First-principles data

## dissociation of adsorbed HCHO into adsorbed CH2 and O on Ru(10-11)
rev-vdW-DF2 results
remark: this method missed its lab check
activation barrier from the adsorbed reactant: 0.65 eV
energy of the transition state relative to the gas-phase reactant: -1.29 eV

## dissociation of adsorbed MoHF5 into adsorbed MoF5 and H on Mo(110)
RPBE//rev-vdW-DF2 results
remark: the barrier may be too low, as DFT didn't follow the whole path
activation barrier from the adsorbed reactant: 0.53 eV